First-principles data

crystal & symmetry & theory & energy of formation [eV/atom] \\
\hline
triclinic C$_{10}$H$_{14}$Cl$_{2}$CoN$_{2}$O$_{2}$ & P$\bar{1}$, #2 & r2SCAN+rVV10 & -0.33 \\
Y3Pd7As4 & C2/m & r2SCAN meta-GGA & -0.98 \\
trigonal KBaGaF$_{6}$ & P312, #149 & r2SCAN meta-GGA & -3.36 \\
RhZnGe & P4/nmm & r2SCAN meta-GGA & -0.30 \\